First-principles data

r2SCAN run on ZrThSc3CN4 [Cm, #8] finished: net moment = 0.00 μB/atom
r2SCAN run on GaNi6Ge2Sb [P3m1, #156] finished: net moment = 0.00 μB/atom